DFT results

Crystal & Space group & System & Functional & Magnetic moment on the W atom [μB] \\
\hline
Mo (molybdenum) & Im3̄m & tungsten impurity atom on the (110) facet, unreconstructed, with the step along [1-11], on the vicinal (5 4 -1) surface with terraces 11.5 Å wide, one W per 8.1 Å of step, with W attached to the step as an adatom & RPBE on rescaled PBEsol geometries & 0.0 \\
Cu (copper) & Fm3̄m & tungsten impurity atom on the (111) facet, unreconstructed, with the B step (close-packed, with a triangular microfacet), on the vicinal (332) surface with terraces 11.7 Å wide, one W per 7.6 Å of step, with W as an adatom on the terrace & r²SCAN+rVV10 on rescaled PBEsol geometries & 2.7 \\